Simulation summary

1. BaSrHfGeO6 in No. 216: DFT (PBEsol) Poisson's ratio (Hill) 0.249, longitudinal sound speed in the polycrystalline material 6.546 km s⁻¹, aggregate shear-wave velocity V_S 3.783 km s⁻¹, Debye temperature Θ_D from the average sound velocity 537.6 K
2. TiCuAl2 in R3m: DFT (PBE) mass per unit volume 4.470 g/cm3, average nearest-neighbour interatomic distance 2.698 angstrom, a-axis lattice constant 2.815 angstrom, cell length c 26.85 angstrom, Ti-site bond length averaged over the 12 nearest neighbours 2.806 angstrom
3. HfAl in No. 187: MACE-MPA-0 (machine-learned potential) volume 19.4 Å³/atom
4. ordered Al0.25Ga0.75Bi in No. 215: DFT (PBEsol) (remark: without LO-TO splitting) highest optical phonon frequency at Γ 275 cm⁻¹
5. Si5C3Ge2 in I-4m2, +3% biaxial strain in the (001) plane, other dimensions held: r2SCAN meta-GGA electronic density of states near the Fermi level (within about 0.2 eV) 0.097 states/eV per atom, energy relative to the unstrained structure 21.12 meV atom⁻¹, average in-plane stress (σ_xx + σ_yy)/2 (tensile > 0) 7.737 GPa
6. LaH2F in No. 191, uniaxial strain ∥ [11-20]: -2%: DFT (PBEsol) (remark: without LO-TO splitting) highest optical phonon frequency at Γ 1165 cm⁻¹
7. ordered NiSi0.75Ge0.25 in No. 6, ε = +3% along [100], all other strain components zero: PET-MAD-S 1.6 (machine-learned potential) energy relative to the unstrained structure 7.835 meV atom⁻¹, σ (uniaxial, tension positive) 6.630 GPa
8. RuCoSnAl in No. 99, (001)-plane biaxial strain: +2%, cell clamped out of plane: CHGNet 0.3.0 (machine-learned potential) energy relative to the unstrained structure 11.28 meV atom⁻¹, average in-plane stress (σ_xx + σ_yy)/2 (tensile > 0) 5.911 GPa
9. NbMo in Cmm2: DFT-LDA formation energy from the elements -0.07 eV atom⁻¹
10. Hg4MnB2O6 in No. 58: PBE+U formation energy from the elements -1.48 eV atom⁻¹
11. rhombohedral BiFeO3 in R3c, +0.5% biaxial strain in the (0001) plane: DFT (PBE) net magnetization 0.00 μB/atom; vs experiment: BiFeO3 (perovskite): saturation moment per atom = 0.01 μB (in a saturating field, 5 K, weak ferromagnetism of canted antiferromagnet, epitaxial film, SQUID magnetometry)
12. MoTaS4 in P-6m2: rVV10 B_0 56 GPa
13. CoPt2Ni in No. 47, +1.5% (100) biaxial strain: revPBE net magnetization 0.83 μB/atom
14. ordered Hf0.5Zr0.5N in No. 187, uniaxial strain ∥ [0001]: +3.6%: PET-MAD-S 1.6 (machine-learned potential) volume 12.1 Å³/atom
15. Al3P2As in No. 44, +0.8% (001) biaxial strain: DFT-LDA a-axis lattice constant 3.927 angstrom, b-axis lattice constant 11.78 angstrom, cell length c 5.461 angstrom, mass per unit volume 2.864 g/cm3, average nearest-neighbour interatomic distance 2.375 angstrom, shortest P nearest-neighbour distance 2.363 angstrom
16. Ba2ZrHfO6 in P4/mmm: DFT (PBE) a-axis lattice constant 4.218 angstrom, cell length c 8.439 angstrom, mass per unit volume 7.082 g/cm3, average nearest-neighbour interatomic distance 2.278 angstrom
17. B2 NiAl in Pm-3m: DFT (PBE) (remark: without LO-TO splitting) highest optical phonon frequency at Γ 290 cm⁻¹
18. Ge3Si3N8 in C2, +1.2% biaxial strain in the (010) plane: PBE0@PBE calculated minimum direct energy gap 4.921 eV
19. InGaAs2 in R-3m, on the lattice of InGaSb2: LAK electronic density of states near the Fermi level (within about 0.2 eV) 0.681 states/eV per atom
20. BC2N in No. 17, uniaxial strain ∥ [001]: +1%: MACE-MPA-0+D3(BJ) (machine-learned potential) energy relative to the unstrained structure 1.030 meV atom⁻¹, σ (uniaxial, tension positive) 5.580 GPa
21. SrCuOSe in No. 63, constrained to the SrCuOS lattice: DFT (PBEsol) electronic density of states near the Fermi level (within about 0.2 eV) 0.305 states/eV per atom
22. chalcopyrite CuGaS2 in No. 122: rSCAN calculated minimum direct energy gap 1.180 eV; vs experiment: band gap = 2.43 eV (chalcopyrite, 300 K)
23. RbTi2CP in No. 99: PET-MAD-S 1.6 (machine-learned potential) wavenumber of the lowest-lying optical phonon at the Brillouin zone centre (negative if imaginary) 70.73 cm⁻¹
24. LiAlO2 in No. 166: DFT-LDA mass per unit volume 2.875 g/cm3, average nearest-neighbour interatomic distance 1.780 angstrom, a-axis lattice constant 2.848 angstrom, cell length c 16.27 angstrom, Li-site bond length averaged over the 2 nearest neighbours 1.736 angstrom; vs experiment: density = 3.4 g/cm³ (α, theoretical density), a = 2.799, c = 14.18 Å (α)
25. MgAgP in P-62m: PET-OMat-S (machine-learned potential) B_0 79 GPa
26. TiTaSi4 in No. 38: DFT (PBEsol) volume 14.3 Å³/atom
27. AuCu2Sn in No. 59: DFT (PBEsol) mass per unit volume 11.93 g/cm3, average nearest-neighbour interatomic distance 2.693 angstrom, a-axis lattice constant 4.385 angstrom, b-axis lattice constant 5.793 angstrom, cell length c 4.853 angstrom, Au-site bond length averaged over the 12 nearest neighbours 2.806 angstrom
28. BaAl2ZrSe6 in No. 121: DFT (PBE) volume 23.9 Å³/atom
29. Mg4GeSiO8 in No. 156, +0.75% (10-10) biaxial strain: SevenNet-l3i5 (machine-learned potential) energy relative to the unstrained structure 0.925 meV atom⁻¹, average in-plane stress (σ_xx + σ_yy)/2 (tensile > 0) 1.770 GPa
30. Fe2CoPd in No. 47: DFT (PBE) net magnetization 1.84 μB/atom
31. ordered In0.5Ga0.5Te in No. 12: r2SCAN meta-GGA volume 27.8 Å³/atom
32. WRuO4 in No. 65, -3% (010) biaxial strain: r2SCAN meta-GGA electronic density of states near the Fermi level (within about 0.2 eV) 0.382 states/eV per atom